First-principles data

Within r2SCAN meta-GGA, Ca2LaGe4 (Immm) is found to have a volume-normalized absorption cross section of a small nanosphere in water (400–700 nm) of 12 μm²/μm³ and a volume-normalized absorption cross section of a small nanosphere in water (700–1350 nm) of 9.5 μm²/μm³.

BaCuAl (P4/nmm) was studied in r2SCAN+rVV10, where its volume-normalized absorption cross section of a small nanosphere in water (400–700 nm) equals 28 μm²/μm³ and its volume-normalized absorption cross section of a small nanosphere in water (700–1350 nm) equals 5.6 μm²/μm³.

Within r2SCAN meta-GGA, monoclinic Y3Zn3Al (C2/m) is found to have a volume-normalized absorption cross section of a small nanosphere in water (400–700 nm) of 26 μm²/μm³ and a volume-normalized absorption cross section of a small nanosphere in water (700–1350 nm) of 6.0 μm²/μm³.

Within r2SCAN meta-GGA, Y4CPSe2 (P2/m) is found to have a volume-normalized absorption cross section of a small nanosphere in water (400–700 nm) of 11 μm²/μm³ and a volume-normalized absorption cross section of a small nanosphere in water (700–1350 nm) of 12 μm²/μm³.

Within r2SCAN meta-GGA, orthorhombic ordered Mg0.6Zn0.4 (Immm) is found to have a volume-normalized absorption cross section of a small nanosphere in water (400–700 nm) of 6.7 μm²/μm³ and a volume-normalized absorption cross section of a small nanosphere in water (700–1350 nm) of 2.4 μm²/μm³.

Within r2SCAN meta-GGA, tetragonal ordered CaCu2As1.5P0.5 (P-4m2) is found to have a volume-normalized absorption cross section of a small nanosphere in water (400–700 nm) of 16 μm²/μm³ and a volume-normalized absorption cross section of a small nanosphere in water (700–1350 nm) of 8.1 μm²/μm³.

ThPaNi2As2 (P-3m1) was studied in r2SCAN meta-GGA, where its volume-normalized absorption cross section of a small nanosphere in water (400–700 nm) equals 13 μm²/μm³ and its volume-normalized absorption cross section of a small nanosphere in water (700–1350 nm) equals 4.8 μm²/μm³.

tetragonal La2MgPt4Sn3 (P-4m2) was studied in r2SCAN meta-GGA, where its volume-normalized absorption cross section of a small nanosphere in water (400–700 nm) equals 22 μm²/μm³ and its volume-normalized absorption cross section of a small nanosphere in water (700–1350 nm) equals 7.5 μm²/μm³.

Within r2SCAN meta-GGA, cubic Ti3WN4 (Pm-3m) is found to have a volume-normalized absorption cross section of a small nanosphere in water (400–700 nm) of 44 μm²/μm³ and a volume-normalized absorption cross section of a small nanosphere in water (700–1350 nm) of 1.2 μm²/μm³.

Y4BiN3 (P63/mmc) was studied in r2SCAN meta-GGA, where its volume-normalized absorption cross section of a small nanosphere in water (400–700 nm) equals 27 μm²/μm³ and its volume-normalized absorption cross section of a small nanosphere in water (700–1350 nm) equals 9.6 μm²/μm³.

Within r2SCAN meta-GGA, hexagonal TiRhGa (P63/mmc) is found to have a volume-normalized absorption cross section of a small nanosphere in water (400–700 nm) of 15 μm²/μm³ and a volume-normalized absorption cross section of a small nanosphere in water (700–1350 nm) of 4.9 μm²/μm³.

YAgGa3 (I-4m2) was studied in r2SCAN meta-GGA, where its volume-normalized absorption cross section of a small nanosphere in water (400–700 nm) equals 12 μm²/μm³ and its volume-normalized absorption cross section of a small nanosphere in water (700–1350 nm) equals 4.5 μm²/μm³.